DFT results

compound  space group  case  theory  remark  result  experiment
Ruddlesden-Popper Ba₂SnO₄  No. 139  +1.5% uniaxial strain along [100]  MS1  -  computed band gap 3.13 eV  -
BeCu₂PbTe₄  No. 82  -  PET-OMat-S (machine-learned potential)  -  Hill shear modulus 17.00 GPa; E_VRH 45.50 GPa; elastic constant C11 61.43 GPa; elastic constant C12 40.18 GPa; elastic constant C13 38.92 GPa; elastic constant C33 62.69 GPa  -
ordered CsSnP₀.₅Sb₀.₅  No. 156  -  DFT (LDA)  -  ΔEf -0.34 eV per atom  -
BaLaAgS3  Cmcm  +1.5% uniaxial strain along [001]  r2SCAN+SOC  -  strain energy per atom 1.317 meV atom⁻¹; applied uniaxial stress (σ > 0 for tension) 1.053 GPa  -
NiAs-type MgTe  P63/mmc  +4.5% shear strain between [1-100] and [11-20]  BEEF-vdW  -  strain energy per atom 3.493 meV atom⁻¹; stress in shear 0.919 GPa  -
CoPt₃Al₄  No. 146  -  DFT-r2SCAN  -  min. optical phonon freq. at Γ (imag. as negative) 97.36 cm^-1  -
Li5NBr2  Immm  -  r2SCAN+D4  without LO-TO splitting  highest Γ-point phonon frequency 663 cm^-1  -
scheelite-type BaMoO4  I41/a  -0.75% biaxial strain in the (001) plane  DFT-HSE06  -  computed band gap 5.61 eV  unstrained BaMoO4 (scheelite, I41/a): optical gap 4.3 eV (powder, solid-state synthesis at 900 C, crystallite size 154 nm, UV-Vis absorption)
Al₃BP₄  No. 115  -  GFN1-xTB (tight binding)  -  volume 19.0 A^3/atom  -
La₂Cu₃Ge  No. 25  -  DFT-r2SCAN  -  average DOS within approximately ±0.2 eV of the Fermi level 0.537 states/eV per atom; Drude ħω_p (rms average over x, y and z) 3.131 eV; ρ0λ averaged over transport directions 21.17 10⁻¹⁶ Ω m²  -
Tl₃H₂Cl  No. 71  at 1.5 GPa  DFT-HSE06  -  volume 21.4 A^3/atom  -
PdNi₂AgSn₂  No. 65  +1.6% biaxial strain in the (100) plane  HSE12s  -  average DOS within approximately ±0.2 eV of the Fermi level 0.377 states/eV per atom; strain energy per atom 3.670 meV atom⁻¹; ⟨σ∥⟩ (tension positive) 1.020 GPa  -
LaYRu₂Ge₂Si₄  No. 38  -  PET-OMat-S (machine-learned potential)  -  polycrystalline shear wave velocity 2.737 km/s; Debye temperature from elastic wave velocities 345.1 K  -
ordered Cs₀.₅Rb₀.₅MgP  No. 99  -  DFT-r2SCAN  -  electron effective mass 0.44 mₑ  -
Ba₂Bi₂O₂Te₃  No. 12  -  r2SCAN-L  -  volume 30.6 A^3/atom  -
MgCd2Be2Te5  I-4m2  +1.12% shear strain between [001] and [110]  r2SCAN+D3(BJ)  -  one-third of the trace of the high-frequency dielectric tensor 6.721; orientationally averaged refractive index in the long-wavelength limit 2.593  -